Relaxed structures from a DFT study of these cases:
- an O vacancy with added N near the interface of orthorhombic Hf0.5Zr0.5O2(100) on amorphous Al2O3
- an O vacancy near the interface of orthorhombic Hf0.5Zr0.5O2(100) on amorphous Al2O3

They can include metastable forms and reference structures, such as a clean host or a free molecule. Learned potentials proposed many of the starting structures, and made any amorphous part.

A periodic cell (Al54Hf25NO180Zr25, charge -1), relaxed in r2SCAN:
285
Lattice="11.3069 0 0 0.0483 11.343 0 0 0 24.4208" pbc="T T T"
O 7.109 3.953 0
O 6.182 1.6 0.066
O 1.367 3.406 0.149
O 3.612 8.182 0.118
O 7.522 8.694 0.124
O 4.48 10.782 0.099
O 4.691 4.484 0.217
O 8.612 6.117 0.154
O 10.08 10.077 0.39
O 9.022 2.179 0.535
O 11.122 6.449 0.512
O 1.811 10.983 0.529
Zr 6.422 11.104 0.938
Zr 1.903 1.652 1.131
Zr 8.857 4.242 1.14
Zr 4.134 6.387 1.057
Zr 11.099 8.315 1.24
Hf 1.067 5.065 1.415
Hf 5.534 3.041 1.45
Hf 7.545 7.208 1.508
Hf 3.252 9.733 1.466
Hf 9.878 0.609 1.555
O 3.782 1.82 1.789
O 8.165 10.945 1.967
O 10.645 4.045 2.072
O 1.55 8.593 2.069
O 5.926 6.154 2.223
O 9.436 7.913 2.418
O 0.416 1.128 2.496
O 7.304 3.403 2.542
O 2.79 5.633 2.525
O 5.093 10.205 2.469
O 6.061 1.213 2.691
O 3.866 7.992 2.734
O 1.629 3.389 2.772
O 8.364 5.662 2.792
O 10.576 10.258 2.868
O 0.37 6.407 3.093
O 7.092 8.528 3.113
O 2.647 10.929 3.129
O 9.394 1.749 3.228
O 4.87 3.929 3.212
Zr 4.353 0.632 3.729
Zr 8.802 9.65 3.719
Zr 11.145 2.885 3.785
Zr 2.114 7.424 3.796
Zr 6.586 5.122 3.869
Hf 7.556 1.831 4.074
Hf 3.067 4.077 4.115
Hf 9.877 6.36 4.076
Hf 5.326 8.647 4.096
Hf 0.806 10.887 4.107
O 3.169 2.011 4.619
O 0.94 8.85 4.65
O 7.708 11.105 4.625
O 9.996 4.328 4.655
O 5.433 6.604 4.694
O 0.143 1.268 5.13
O 2.407 5.814 5.129
O 9.212 8.085 5.095
O 4.685 10.382 5.126
O 6.935 3.519 5.178
O 5.798 1.293 5.37
O 1.308 3.541 5.403
O 8.088 5.824 5.38
O 3.553 8.118 5.386
O 10.361 10.358 5.44
O 8.832 2.004 5.832
O 4.343 4.277 5.839
O 11.123 6.552 5.809
O 6.62 8.838 5.813
O 2.086 11.068 5.839
Zr 1.946 1.776 6.417
Zr 8.743 4.073 6.422
Zr 4.224 6.355 6.424
Zr 11.002 8.618 6.418
Zr 6.503 10.894 6.407
Hf 9.971 0.6 6.735
Hf 0.958 5.133 6.734
Hf 7.762 7.407 6.726
Hf 5.49 2.863 6.754
Hf 3.26 9.684 6.756
O 6.082 6.237 7.249
O 3.784 1.694 7.299
O 10.584 3.956 7.288
O 1.536 8.566 7.294
O 8.312 10.8 7.316
O 0.451 1.089 7.732
O 2.729 5.644 7.716
O 7.258 3.395 7.761
O 9.52 7.936 7.775
O 5.05 10.183 7.809
O 6.145 1.135 8.042
O 8.457 5.656 7.989
O 3.898 7.941 8.011
O 10.644 10.186 8.045
O 1.612 3.371 8.056
O 0.366 6.272 8.447
O 9.394 1.745 8.489
O 4.892 3.955 8.493
O 7.161 8.483 8.471
O 2.683 10.789 8.505
Zr 6.637 5.142 9.032
Zr 2.113 7.366 9.026
Zr 4.389 0.562 9.071
Zr 11.107 2.849 9.063
Zr 8.846 9.69 9.113
Hf 0.825 10.802 9.309
Hf 7.605 1.821 9.437
Hf 3.098 3.975 9.382
Hf 9.876 6.381 9.381
Hf 5.389 8.55 9.432
O 5.355 6.509 9.82
O 3.174 1.936 9.945
O 0.923 8.797 9.911
O 10.058 4.345 9.985
O 7.692 11.137 9.985
O 0.192 1.176 10.293
O 7.016 3.558 10.344
O 2.428 5.702 10.251
O 9.303 8.103 10.443
O 4.732 10.306 10.524
O 8.058 5.869 10.553
O 5.723 1.323 10.728
O 1.302 3.456 10.732
O 3.514 8.04 10.673
O 10.285 10.441 10.658
O 6.766 8.857 11.046
O 8.871 1.967 11.179
O 4.34 4.196 11.222
O 11.148 6.594 11.159
O 2.092 10.888 11.197
Zr 1.834 1.525 11.555
Zr 4.103 6.249 11.649
Zr 8.614 4.145 11.672
Zr 11.056 8.754 11.672
Zr 6.5 10.831 11.739
Hf 0.815 5.049 11.89
Hf 7.874 7.395 12.056
Hf 3.392 9.517 12.132
Hf 9.953 0.579 12.239
Hf 5.304 2.707 12.234
O 5.893 6.771 12.342
O 10.477 4.111 12.629
O 3.391 1.929 12.766
O 2.369 5.888 12.765
O 1.51 8.521 12.803
O 8.419 10.61 12.77
O 0.332 1.626 12.961
O 7.048 3.384 12.952
O 8.357 5.627 13.101
O 9.766 8.045 13.147
O 11.136 10.363 13.124
O 6.098 0.91 13.235
O 5.196 9.804 13.199
O 3.809 7.704 13.429
O 9.351 2.05 13.932
O 2.86 10.45 13.906
Al 10.926 2.998 13.956
O 1.357 3.834 13.95
Al 5.611 7.72 13.951
N 7.457 7.974 14.048
O 4.394 3.744 14.137
Al 2.113 7.151 14.059
Al 2.872 2.857 14.191
Al 8.598 9.422 14.176
Al 1.198 9.91 14.209
Al 7.856 2.863 14.409
O 0.353 6.37 14.466
Al 7.663 6.028 14.723
O 5.84 6.039 14.807
Al 10.228 7.36 14.777
Al 6.411 0.385 14.874
Al 4.214 9.971 15.008
Al 4.452 5.102 15.219
O 1.594 8.424 15.305
O 7.772 10.595 15.311
O 7.968 4.294 15.429
Al 0.963 4.958 15.416
O 2.756 5.787 15.389
O 10.041 9.057 15.443
O 6.951 1.893 15.53
O 5.184 8.521 15.512
O 2.406 2.051 15.575
O 10.761 3.929 15.574
O 0.77 10.977 15.651
O 9.085 6.513 15.845
O 5.072 11.337 15.823
Al 1.697 0.865 16.523
O 3.214 9.985 16.534
Al 9.302 4.183 16.595
Al 11.007 9.986 16.615
O 4.449 4.86 16.981
Al 6.135 8.186 16.962
Al 2.216 8.66 16.96
Al 8.215 10.358 17
Al 7.333 2.058 17.217
O 9.072 2.454 17.208
O 1.157 5.229 17.245
O 7.877 8.673 17.349
O 6.66 6.504 17.398
Al 2.924 5.666 17.469
Al 4.347 11.018 17.501
O 9.825 10.981 17.453
O 0.506 1.427 17.734
Al 8.568 6.92 17.715
O 7.336 0.366 17.802
O 3.083 7.391 17.777
O 0.713 9.184 17.832
O 2.801 0.641 17.898
Al 5.967 4.897 17.897
O 5.354 9.441 17.915
O 6.437 3.231 18.027
Al 10.132 1.334 18.078
O 8.911 5.109 18.055
O 10.336 7.149 18.32
Al 0.229 5.852 18.633
O 5.061 0.293 19.022
Al 1.645 1.096 19.193
O 3.094 5.356 19.303
Al 0.05 8.348 19.333
Al 6.889 0.111 19.503
O 1.22 7.006 19.519
Al 4.979 9.249 19.597
O 10.136 2.075 19.727
O 5.858 5.004 19.662
O 7.96 6.873 19.732
O 1.638 2.846 19.757
O 10.83 4.718 19.782
Al 3.055 7.252 19.762
O 3.202 9.227 19.828
O 4.967 7.512 19.875
Al 9.018 5.143 19.963
O 0.531 11.206 20.005
O 9.834 8.932 20.147
O 8.681 0.139 20.175
Al 3.019 3.89 20.238
O 4.421 2.853 20.285
O 8.111 3.696 20.336
O 6.756 1.645 20.389
Al 0.028 3.168 20.397
Al 6.25 3.404 20.382
Al 6.295 6.511 20.351
O 6.395 10.006 20.362
O 2.765 0.567 20.539
Al 4.45 1.102 20.454
Al 8.556 1.956 20.656
Al 10.229 10.626 20.675
Al 2.05 10.259 20.76
O 0.832 8.946 20.99
Al 8.899 7.726 21.143
O 9.305 6.011 21.561
O 3.039 7.173 21.815
O 2.483 4.29 21.936
O 5.009 0.311 21.978
O 0.166 2.729 22.108
O 6.418 6.287 22.083
O 7.742 8.736 22.055
Al 6.331 10.298 22.11
O 6.157 3.562 22.228
O 8.688 2.072 22.429
O 0.457 6.355 22.442
Al 0.27 8.116 22.42
O 2.785 10.101 22.426
O 10.306 10.575 22.428
Al 2.118 5.901 22.645
O 5.295 8.907 22.579
Al 3.592 8.556 22.81
Al 1.75 2.967 22.899
O 9.863 7.995 22.905
Al 3.641 0.148 23.108
Al 6.591 7.797 23.13
Al 7.182 2.515 23.306
Al 10.046 6.002 23.289
O 2.714 1.603 23.382
Al 10.15 2.459 23.438
Al 6.034 5 23.388
Al 8.852 9.594 23.418
O 7.432 10.88 23.401
O 10.027 4.224 23.765
O 0.818 8.932 23.844
Al 0.254 10.677 23.829
O 11.148 1.093 24.233
O 5.91 6.692 24.338
O 2.411 5.836 24.375

A periodic cell (Al54Hf25NO180Zr25, net moment 1 μB), relaxed in r2SCAN:
285
Lattice="11.3069 0 0 0.0483 11.343 0 0 0 24.4208" pbc="T T T"
O 7.112 3.95 0.006
O 6.187 1.596 0.067
O 3.616 8.181 0.113
O 7.528 8.692 0.118
O 4.485 10.778 0.094
O 1.377 3.402 0.152
O 4.694 4.481 0.215
O 8.617 6.116 0.152
O 10.082 10.078 0.384
O 9.018 2.178 0.527
O 11.127 6.449 0.51
O 1.812 10.981 0.528
Zr 6.425 11.099 0.93
Zr 1.906 1.646 1.13
Zr 8.861 4.243 1.136
Zr 4.137 6.385 1.05
Zr 11.1 8.316 1.233
Hf 5.537 3.039 1.447
Hf 1.071 5.064 1.41
Hf 9.878 0.61 1.55
Hf 7.547 7.208 1.503
Hf 3.252 9.732 1.459
O 3.784 1.818 1.794
O 8.167 10.943 1.967
O 10.646 4.047 2.073
O 1.549 8.595 2.067
O 5.926 6.157 2.221
O 9.437 7.915 2.417
O 0.415 1.131 2.497
O 7.304 3.406 2.544
O 2.79 5.635 2.523
O 5.091 10.208 2.468
O 6.064 1.213 2.69
O 3.865 7.994 2.731
O 1.629 3.39 2.775
O 8.365 5.665 2.793
O 10.576 10.26 2.864
O 0.37 6.408 3.095
O 7.091 8.53 3.11
O 2.645 10.932 3.127
O 9.393 1.752 3.226
O 4.87 3.93 3.211
Zr 4.349 0.638 3.718
Zr 8.799 9.655 3.708
Zr 11.142 2.889 3.779
Zr 2.112 7.428 3.788
Zr 6.584 5.125 3.862
Hf 7.554 1.837 4.067
Hf 3.067 4.081 4.107
Hf 9.877 6.365 4.07
Hf 5.323 8.653 4.087
Hf 0.803 10.894 4.1
O 3.167 2.015 4.623
O 0.94 8.857 4.65
O 7.707 11.111 4.625
O 9.996 4.334 4.66
O 5.432 6.611 4.692
O 0.141 1.274 5.134
O 2.406 5.819 5.128
O 9.21 8.091 5.093
O 4.681 10.388 5.125
O 6.933 3.525 5.18
O 5.794 1.3 5.368
O 1.303 3.548 5.405
O 8.086 5.83 5.384
O 3.549 8.125 5.384
O 10.356 10.368 5.436
O 8.831 2.015 5.833
O 4.34 4.285 5.839
O 11.121 6.561 5.813
O 6.616 8.846 5.812
O 2.08 11.076 5.842
Zr 1.942 1.784 6.41
Zr 8.74 4.08 6.415
Zr 4.22 6.361 6.409
Zr 11 8.627 6.405
Zr 6.501 10.901 6.393
Hf 9.973 0.611 6.727
Hf 5.489 2.869 6.742
Hf 0.958 5.14 6.723
Hf 7.76 7.418 6.716
Hf 3.256 9.694 6.745
O 6.077 6.251 7.249
O 3.78 1.706 7.3
O 10.576 3.977 7.301
O 1.532 8.575 7.298
O 8.31 10.812 7.315
O 0.447 1.103 7.743
O 2.725 5.655 7.716
O 7.251 3.406 7.764
O 9.517 7.945 7.772
O 5.045 10.194 7.808
O 6.143 1.147 8.041
O 8.446 5.667 8.001
O 3.897 7.952 8.009
O 10.642 10.197 8.041
O 1.603 3.383 8.056
O 9.389 1.761 8.491
O 4.887 3.97 8.491
O 0.368 6.282 8.457
O 7.158 8.5 8.471
O 2.679 10.797 8.508
Zr 6.615 5.155 9.017
Zr 2.112 7.382 9.015
Zr 4.383 0.579 9.057
Zr 11.094 2.865 9.061
Zr 8.838 9.712 9.092
Hf 0.817 10.817 9.303
Hf 7.597 1.851 9.426
Hf 3.088 3.995 9.366
Hf 9.88 6.39 9.361
Hf 5.375 8.577 9.408
O 5.355 6.531 9.823
O 3.167 1.956 9.94
O 0.915 8.806 9.922
O 10.043 4.367 9.998
O 7.701 11.168 9.982
O 2.43 5.72 10.248
O 0.172 1.185 10.312
O 7.014 3.589 10.354
O 9.292 8.111 10.434
O 4.731 10.325 10.518
O 8.046 5.901 10.567
O 5.72 1.348 10.726
O 1.287 3.476 10.732
O 3.51 8.056 10.674
O 10.29 10.438 10.653
O 6.774 8.888 11.037
O 8.87 2.011 11.181
O 4.343 4.217 11.223
O 11.12 6.611 11.189
O 2.088 10.906 11.199
Zr 1.845 1.549 11.542
Zr 4.087 6.258 11.632
Zr 8.603 4.17 11.686
Zr 11.054 8.758 11.664
Zr 6.506 10.867 11.725
Hf 0.796 5.057 11.902
Hf 7.865 7.414 11.96
Hf 3.388 9.543 12.114
Hf 9.976 0.611 12.193
Hf 5.313 2.73 12.237
O 5.901 6.819 12.328
O 10.444 4.135 12.656
O 2.359 5.916 12.746
O 8.429 10.659 12.738
O 3.4 1.94 12.764
O 1.505 8.536 12.799
O 0.346 1.634 12.956
O 7.063 3.413 12.97
O 8.31 5.728 13.13
O 11.1 10.351 13.146
O 6.116 0.93 13.233
O 9.662 8.076 13.161
O 5.207 9.808 13.179
O 3.809 7.707 13.457
O 9.369 2.034 13.927
O 1.353 3.858 13.909
Al 5.593 7.671 13.911
O 2.874 10.451 13.898
Al 10.931 2.996 13.955
O 4.4 3.762 14.119
Al 2.104 7.158 14.058
N 7.493 8.079 14.124
Al 8.723 9.523 14.144
Al 2.871 2.884 14.175
Al 1.206 9.917 14.208
Al 7.877 2.836 14.405
O 0.339 6.372 14.451
Al 7.672 5.949 14.796
O 5.856 6.037 14.791
Al 10.223 7.368 14.786
Al 6.441 0.383 14.868
Al 4.266 9.965 14.962
Al 4.45 5.106 15.216
O 1.582 8.422 15.302
O 7.832 10.617 15.297
O 8.017 4.26 15.439
Al 0.971 4.96 15.412
O 2.755 5.785 15.368
O 10.087 9.07 15.438
O 6.966 1.888 15.531
O 5.368 8.556 15.454
O 2.382 2.132 15.584
O 10.785 3.909 15.579
O 0.806 10.99 15.651
O 9.075 6.532 15.842
O 5.095 11.333 15.8
Al 1.688 0.916 16.508
O 3.297 9.898 16.491
Al 9.34 4.12 16.628
Al 11.055 9.988 16.625
O 4.46 4.862 16.971
Al 6.192 8.176 16.978
Al 2.239 8.636 16.952
Al 8.255 10.346 16.993
Al 7.344 2.035 17.22
O 9.088 2.414 17.224
O 1.17 5.223 17.239
O 6.694 6.478 17.37
O 7.918 8.663 17.353
Al 2.933 5.646 17.487
Al 4.364 10.986 17.475
O 9.859 10.962 17.461
O 0.514 1.442 17.738
Al 8.603 6.907 17.728
O 7.351 0.34 17.786
O 3.108 7.369 17.768
O 0.754 9.178 17.834
O 2.796 0.586 17.851
Al 5.974 4.885 17.898
O 5.381 9.416 17.909
O 6.454 3.228 18
Al 10.148 1.304 18.114
O 8.96 5.094 18.051
O 10.364 7.148 18.308
Al 0.245 5.843 18.634
O 5.073 0.282 18.993
Al 1.665 1.077 19.177
O 3.112 5.339 19.306
Al 0.076 8.342 19.333
Al 6.904 0.098 19.489
O 1.243 6.996 19.514
Al 4.997 9.232 19.592
O 10.157 2.073 19.743
O 5.874 4.991 19.66
O 7.981 6.856 19.718
O 1.662 2.828 19.754
O 10.855 4.71 19.79
Al 3.075 7.24 19.767
O 3.221 9.209 19.82
O 4.991 7.495 19.866
Al 9.042 5.127 19.97
O 0.545 11.195 19.988
O 8.704 0.135 20.146
O 9.852 8.921 20.142
Al 3.037 3.874 20.244
O 4.44 2.841 20.282
O 8.122 3.686 20.33
Al 4.473 1.088 20.436
O 6.77 1.633 20.371
Al 0.056 3.159 20.402
Al 6.264 3.394 20.396
Al 6.316 6.496 20.351
O 6.407 10.001 20.355
O 2.789 0.548 20.508
Al 8.569 1.948 20.655
Al 2.069 10.248 20.75
Al 10.245 10.616 20.667
O 0.849 8.939 20.986
Al 8.915 7.719 21.141
O 9.315 6.004 21.56
O 3.055 7.166 21.81
O 2.497 4.285 21.935
O 5.021 0.305 21.968
O 7.751 8.729 22.047
O 0.184 2.727 22.113
O 6.435 6.277 22.082
Al 6.34 10.293 22.104
O 6.175 3.55 22.233
O 8.7 2.064 22.425
O 0.467 6.354 22.439
Al 0.281 8.114 22.418
O 2.797 10.099 22.418
O 10.316 10.572 22.42
Al 2.127 5.897 22.64
O 5.306 8.9 22.57
Al 3.603 8.553 22.805
Al 1.765 2.966 22.904
O 9.873 7.992 22.901
Al 3.654 0.146 23.1
Al 6.601 7.791 23.124
Al 7.203 2.507 23.318
Al 10.057 6 23.289
O 2.723 1.597 23.38
Al 10.161 2.458 23.434
Al 6.042 4.993 23.388
Al 8.858 9.592 23.411
O 7.44 10.877 23.394
O 10.034 4.222 23.766
O 0.824 8.933 23.841
Al 0.259 10.677 23.825
O 11.152 1.093 24.235
O 5.915 6.688 24.333
O 2.415 5.833 24.371

A periodic cell (Al54Hf25NO180Zr25, charge +1), relaxed in r2SCAN:
285
Lattice="11.3069 0 0 0.0483 11.343 0 0 0 24.4208" pbc="T T T"
O 6.2 1.591 0.092
O 7.104 3.968 0.063
O 3.62 8.19 0.11
O 7.496 8.717 0.114
O 4.483 10.78 0.09
O 1.383 3.413 0.17
O 4.687 4.486 0.221
O 8.612 6.13 0.15
O 10.074 10.093 0.375
O 8.956 2.175 0.467
O 11.12 6.455 0.52
O 1.802 10.988 0.532
Zr 6.424 11.089 0.932
Zr 4.139 6.39 1.048
Zr 1.911 1.651 1.137
Zr 8.866 4.264 1.141
Zr 11.097 8.333 1.22
Hf 1.072 5.073 1.416
Hf 9.87 0.624 1.534
Hf 5.54 3.041 1.451
Hf 7.54 7.224 1.491
Hf 3.246 9.737 1.455
O 3.788 1.818 1.804
O 8.17 10.95 1.963
O 10.651 4.029 2.062
O 1.548 8.591 2.062
O 5.926 6.175 2.226
O 9.44 7.925 2.408
O 0.41 1.138 2.492
O 2.797 5.638 2.529
O 5.088 10.21 2.466
O 7.311 3.41 2.558
O 6.068 1.212 2.694
O 3.864 7.999 2.733
O 1.634 3.393 2.779
O 8.371 5.676 2.783
O 10.582 10.27 2.847
O 0.377 6.396 3.105
O 7.096 8.541 3.106
O 2.645 10.938 3.122
O 9.392 1.762 3.204
O 4.878 3.936 3.215
Zr 4.354 0.64 3.711
Zr 8.807 9.662 3.694
Zr 11.148 2.891 3.772
Zr 2.117 7.427 3.782
Zr 6.594 5.128 3.851
Hf 7.557 1.843 4.058
Hf 3.073 4.086 4.102
Hf 9.88 6.374 4.061
Hf 5.328 8.655 4.08
Hf 0.806 10.898 4.086
O 3.177 2.021 4.623
O 9.997 4.341 4.648
O 0.948 8.859 4.644
O 7.716 11.115 4.619
O 5.447 6.614 4.703
O 0.153 1.275 5.128
O 2.417 5.824 5.133
O 9.22 8.096 5.082
O 4.691 10.389 5.121
O 6.939 3.529 5.179
O 5.8 1.305 5.36
O 1.31 3.552 5.398
O 8.085 5.836 5.372
O 3.557 8.127 5.391
O 10.367 10.37 5.424
O 8.85 2.02 5.815
O 4.347 4.292 5.843
O 11.132 6.563 5.814
O 6.625 8.849 5.807
O 2.093 11.073 5.839
Zr 1.962 1.784 6.394
Zr 8.751 4.082 6.39
Zr 4.234 6.365 6.403
Zr 11.02 8.63 6.386
Zr 6.509 10.903 6.374
Hf 9.989 0.616 6.706
Hf 5.496 2.872 6.727
Hf 0.983 5.145 6.708
Hf 7.769 7.423 6.696
Hf 3.27 9.698 6.741
O 3.796 1.702 7.294
O 10.596 3.987 7.284
O 6.079 6.274 7.28
O 1.551 8.575 7.306
O 8.327 10.814 7.294
O 0.465 1.1 7.737
O 7.26 3.407 7.749
O 2.747 5.654 7.725
O 9.531 7.94 7.742
O 5.061 10.193 7.803
O 6.155 1.145 8.019
O 1.633 3.384 8.035
O 8.468 5.658 7.963
O 3.928 7.941 8.032
O 10.659 10.192 8.031
O 9.403 1.769 8.466
O 4.906 3.981 8.498
O 0.411 6.279 8.469
O 7.181 8.503 8.472
O 2.695 10.792 8.515
Zr 4.409 0.569 9.042
Zr 11.117 2.872 9.017
Zr 6.638 5.155 9.002
Zr 2.152 7.383 9.009
Zr 8.846 9.723 9.056
Hf 9.897 6.386 9.298
Hf 0.828 10.81 9.287
Hf 7.595 1.854 9.383
Hf 3.106 4.001 9.353
Hf 5.405 8.572 9.431
O 3.202 1.961 9.92
O 0.948 8.791 9.934
O 10.104 4.381 9.975
O 5.418 6.535 9.952
O 7.717 11.163 9.954
O 0.162 1.191 10.3
O 7.028 3.586 10.322
O 2.498 5.736 10.266
O 9.361 8.127 10.373
O 8.088 5.891 10.488
O 4.749 10.315 10.513
O 5.737 1.341 10.715
O 1.324 3.478 10.689
O 3.532 8.06 10.718
O 10.361 10.421 10.663
O 8.879 2.029 11.121
O 6.789 8.856 11.052
O 11.09 6.615 11.23
O 2.071 10.895 11.201
O 4.354 4.227 11.28
Zr 1.879 1.551 11.494
Zr 8.641 4.16 11.622
Zr 11.087 8.719 11.63
Zr 4.081 6.259 11.661
Zr 6.528 10.859 11.721
Hf 0.786 5.022 11.88
Hf 7.994 7.402 11.879
Hf 10.019 0.696 12.066
Hf 3.402 9.585 12.137
Hf 5.322 2.698 12.254
O 6.08 6.747 12.535
O 10.492 4.036 12.598
O 8.477 10.748 12.637
O 3.408 1.858 12.748
O 2.316 5.942 12.731
O 0.408 1.59 12.928
O 7.07 3.428 12.948
O 1.444 8.56 12.855
O 8.485 5.633 13.034
O 6.192 0.941 13.209
O 9.54 8.171 13.206
O 5.138 9.955 13.207
O 10.936 10.343 13.306
O 3.784 7.673 13.443
N 6.979 7.556 13.633
O 9.417 1.977 13.853
Al 10.97 2.947 13.942
O 1.358 3.847 13.872
O 2.819 10.447 13.922
Al 9.271 9.866 14.017
Al 2.053 7.129 14.09
Al 2.818 2.779 14.153
O 4.367 3.612 14.171
Al 7.918 2.766 14.333
Al 5.327 7.472 14.262
Al 1.179 9.883 14.279
O 0.272 6.375 14.497
Al 7.596 5.818 14.609
Al 6.513 0.276 14.808
Al 10.119 7.348 14.78
O 5.733 5.836 14.933
Al 4.226 10.026 14.994
O 7.947 10.475 15.164
Al 4.333 4.899 15.319
O 2.716 5.734 15.342
O 1.664 8.397 15.342
O 8.089 4.196 15.358
Al 0.951 4.934 15.416
O 7.087 1.769 15.465
O 10.194 9.024 15.47
O 2.251 2.095 15.563
O 10.793 3.85 15.571
O 5.201 8.53 15.605
O 8.798 6.667 15.707
O 0.78 10.962 15.693
O 5.169 11.312 15.807
O 3.251 10.015 16.527
Al 1.641 0.891 16.564
Al 9.335 3.989 16.632
Al 11.079 9.953 16.701
Al 8.244 10.27 16.923
Al 2.292 8.665 16.991
O 4.319 4.752 17.071
Al 6.066 8.159 17.119
Al 7.342 1.971 17.164
O 1.137 5.225 17.244
O 9.085 2.327 17.292
O 7.811 8.633 17.35
O 6.574 6.463 17.467
O 9.823 10.873 17.465
Al 4.369 11.053 17.506
Al 2.872 5.647 17.585
O 7.308 0.263 17.7
Al 8.525 6.891 17.654
O 0.448 1.354 17.801
O 6.463 3.235 17.819
O 3.138 7.371 17.79
O 2.808 0.687 17.884
Al 5.892 4.841 17.914
O 0.812 9.197 17.89
O 9.013 5.108 17.963
O 5.306 9.463 17.989
O 10.317 7.215 18.218
Al 10.079 1.184 18.267
Al 0.156 5.88 18.577
O 5.092 0.383 18.987
Al 1.644 1.113 19.206
Al 0.054 8.349 19.329
Al 6.9 0.129 19.429
O 3.098 5.378 19.384
O 1.201 6.995 19.475
O 5.847 4.927 19.679
O 7.98 6.815 19.712
Al 4.995 9.23 19.674
O 10.199 2.159 19.791
O 1.677 2.873 19.762
O 10.833 4.775 19.792
Al 3.047 7.254 19.812
O 8.81 0.214 19.942
O 4.999 7.49 19.887
O 3.218 9.208 19.879
Al 9.03 5.159 19.965
O 0.534 11.207 20.022
O 9.829 8.922 20.146
O 8.107 3.729 20.315
Al 3.056 3.893 20.285
Al 6.306 6.45 20.337
Al 4.447 1.098 20.447
O 6.829 1.645 20.351
O 4.452 2.849 20.36
Al 0.083 3.245 20.422
O 6.426 10.057 20.354
O 2.772 0.558 20.523
Al 6.272 3.385 20.505
Al 8.604 2.011 20.629
Al 10.244 10.614 20.663
Al 2.046 10.259 20.766
O 0.829 8.938 20.982
Al 8.898 7.717 21.144
O 9.301 6.014 21.576
O 3.026 7.187 21.818
O 5.007 0.317 21.967
O 2.521 4.306 21.969
O 7.734 8.724 22.041
O 0.216 2.781 22.127
O 6.41 6.259 22.078
Al 6.328 10.325 22.105
O 6.241 3.516 22.304
O 8.743 2.069 22.394
O 0.456 6.357 22.446
Al 0.266 8.116 22.416
O 2.771 10.121 22.435
O 10.279 10.587 22.412
O 5.286 8.915 22.534
Al 2.118 5.913 22.656
Al 3.583 8.575 22.807
Al 1.789 2.99 22.927
O 9.862 8.005 22.911
Al 3.647 0.159 23.107
Al 6.574 7.793 23.104
Al 10.048 6.011 23.293
O 2.73 1.611 23.401
Al 7.312 2.487 23.416
Al 10.186 2.477 23.41
Al 6.051 4.983 23.407
Al 8.845 9.599 23.406
O 7.442 10.896 23.379
O 10.025 4.232 23.772
O 0.815 8.947 23.831
Al 0.248 10.691 23.816
O 11.145 1.11 24.231
O 5.916 6.695 24.332
O 2.407 5.851 24.385
